Calculated properties

Within GGA-PBEsol, the band of the skeletal bend at Ga bonded to five O (mixed with the bend of OH bonded to Ga and In; Ga-O stretch of O bonded to two Ga and Zn; one mode per cell) at the reacting site after the step O-GaMe2* + H2O → O-GaMe(OH)* + CH4 (earlier: GaMe3 binds at O-H and loses Me as CH4) on amorphous InGaZnO4 surface with 6.9 OH groups per nm² (computational cell 1.2 nm² in area) (remark: not checked against measurements; one small patch, and a learned potential made the glass; the product may have lower forms; rough, from few k-points) is found to have an IR intensity per cell summed over both in-plane directions of 56 km/mol.
Within rev-vdW-DF2, the band of the wag of CH2 bonded to C and N (mixed with the umbrella of CH3 bonded to C; 5 modes per cell) at the reacting site after the step Si-H* + Hf(NEt2)4 → Si-Hf(NEt2)3* + HNEt2 on Si(100)-(2×1) with the dangling bond of each dimer atom saturated by H (computational cell 1.2 nm² in area) (remark: not checked against measurements; the product may have lower forms) is found to have an out-of-plane IR intensity per cell of 3.8 km/mol.
The band of the N-H stretch of NH bonded to Hf and Si (one mode per cell) at the reacting site after the step N-H* + HfCl4 → N-HfCl3* + HCl on a-Si3N4 with 4.3 NH2 sites/nm² and 4.3 NH sites/nm² (computational cell 1.2 nm² in area) was studied in r2SCAN+rVV10 (remark: not checked against measurements; one small patch, and a learned potential made the glass; the product may have lower forms), where its out-of-plane IR intensity per cell equals 1.6 km/mol.
Within GGA-PBEsol, the band of the symmetric N-C stretch of CH3 bonded to N (one mode per cell) at the reacting site before the step O-H* + O-SiMe2(NMe2)* → (O)2SiMe2* + HNMe2 (earlier: SiMe2(NMe2)2 binds at O-H and loses NMe2 as HNMe2) on amorphous SiO2 surface with 4.1 OH groups per nm² (computational cell 1.5 nm² in area) (remark: not checked against measurements; one small patch, and a learned potential made the glass; rough, from few k-points) is found to have an IR intensity per cell summed over both in-plane directions of 86 km/mol.
Within GGA-PBEsol, the band of the antisymmetric C-H stretch of CH2 bonded to C and Zn (mixed with the antisymmetric C-H stretch of CH3 bonded to C; one mode per cell) at the reacting site after the step ZnEt2 → ZnEt* + Et* on bare Ru(0001) (1.0 nm² cell) (remark: not checked against measurements; the product may have lower forms) is found to have an out-of-plane IR intensity per cell of 0.0 km/mol.
The band of the Mo-O stretch of O bonded to Mo (the lower in wavenumber of 2 such; one mode per cell) at the reacting site after the step O-H* + MoOCl4 → O-MoOCl3* + HCl on hydroxyl-terminated monoclinic HfO2(-111) with 2.3 terminal and 2.3 bridged OH per nm² (computational cell 1.3 nm² in area) was studied in rev-vdW-DF2 (remark: not checked against measurements; other bonds also changed, which the equation doesn't show; the product may have lower forms), where its out-of-plane IR intensity per cell equals 20 km/mol.
The band of the bend of GeH bonded to three Ge (6 modes per cell) at the reacting site after the step O-H* + HfCl4 → O-HfCl3* + HCl on dimerized Ge(100)-(2×1) slab with one Ge–OH and one Ge–H bond per dimer (all Ge–OH on the same side of the row) (computational cell 1.3 nm² in area) was studied in rev-vdW-DF2 (remark: not checked against measurements; the product may have lower forms), where its out-of-plane IR intensity per cell equals 2.4 km/mol.
The band of the Hf-Cl stretch of Cl bonded to Hf (one mode per cell) at the reacting site after the step O-H* + HfCl4 → O-HfCl3* + HCl on amorphous Al2O3 surface with 7.2 OH groups per nm² (computational cell 1.1 nm² in area) was studied in r2SCAN+rVV10 (remark: not checked against measurements; one small patch, and a learned potential made the glass; other bonds also changed, which the equation doesn't show; the product may have lower forms; less sure, as it couples to atoms that were held), where its out-of-plane IR intensity per cell equals 46 km/mol.
Within rev-vdW-DF2, the band of the antisymmetric N-C stretch of CH3 bonded to N (mixed with the rock of CH3 bonded to N; one mode per cell) at the reacting site after the step SiMe3(NMe2) → SiMe3* + NMe2* on bare Cu(100) (1.0 nm² cell) (remark: not checked against measurements; the product may have lower forms) is found to have an out-of-plane IR intensity per cell of 0.0 km/mol.
Within rev-vdW-DF2, the band of the symmetric Rh-C stretch of CH3 bonded to two Rh (one mode per cell) at the reacting site before the step Me* + H* → CH4 (earlier: CH4 dissociates at a bond to H) on adsorbate-free Rh(111) (computational cell 1.0 nm² in area) (remark: not checked against measurements) is found to have an out-of-plane IR intensity per cell of 0.4 km/mol.
The band of the O-H stretch of weakly hydrogen-bonded OH bonded to three La (the higher in wavenumber of 2 such; one mode per cell) at the reacting site before the step O-HfCl3* + H2O → O-HfCl2(OH)* + HCl (earlier: HfCl4 binds at O-H and loses Cl as HCl) on hydroxylated hexagonal La2O3(0001) surface with 10.0 OH/nm² (computational cell 1.2 nm² in area) was studied in rev-vdW-DF2 (remark: not checked against measurements; one of several forms of this termination), where its out-of-plane IR intensity per cell equals 15 km/mol.
The band of the O-H stretch of hydrogen-bonded OH bonded to two Zr (the higher in wavenumber of 2 such; one mode per cell) at the reacting site after the step O-H* + MoO2Cl2 → O-MoO2Cl* + HCl on hydroxylated m-ZrO2(001) surface at a bridging OH coverage of 7.5 nm⁻² (computational cell 1.1 nm² in area) was studied in r2SCAN+rVV10 (remark: not checked against measurements; the product may have lower forms), where its out-of-plane IR intensity per cell equals 2.2 km/mol.
The band of the bend of SiH bonded to three Mo (the lower in wavenumber of 2 such; 2 modes per cell) at the reacting site after the step Si2H6 → SiH3* + SiH3* on bare Mo(110) (1.1 nm² cell) was studied in r2SCAN+rVV10 (remark: not checked against measurements; the product may have lower forms), where its out-of-plane IR intensity per cell equals 0.1 km/mol.